* bare Ru(0001) vs. methylated a-SiO2 as a SiOCH model (2.8 nm⁻² Si-CH3, 1.4 nm⁻² OH), initial uptake of bis(ethylcyclopentadienyl)ruthenium after the inhibitor benzaldehyde (100 Pa; a layer with a one-molecule gap in each cell wherever it stays), 10 Pa precursor partial pressure: transition-state theory on rev-vdW-DF2//r2SCAN+rVV10 (no better than guessing on published processes) (remark: this method missed its lab check on sticking probabilities; first steps on ideal surfaces, not a film's selectivity; one patch of a glass that a learned potential made; the limits are for a further step that takes 1 s or no time; the slab may have a lower form; this approach missed its lab check on selectivity; uptake on Ru(0001) may be too high; uptake on SiOCH is rough) lower bound on the orders of magnitude by which uptake is faster on Ru(0001) than on SiOCH at 150 °C 19.0, orders of magnitude by which uptake on Ru(0001) is faster than on SiOCH at 150 °C, upper limit 21.9